Computed values

Calculations on the (001) surface plane of VPd (space group P4/nmm) (5.9 Å thick layer) with HSE06 hybrid DFT (remark: doubtful) yield a density of states within about 0.2 eV of the Fermi level of 0.776 states/eV per atom.
With HSE06 hybrid DFT, we obtain for the (10-10) surface plane of FeB4 (space group P63/mmc) (7.4 Å thick layer) a density of states within about 0.2 eV of the Fermi level of 0.135 states/eV per atom, a spin polarisation near the Fermi level of 8.02 % and a largest spin moment on one atom of 2.497 μB.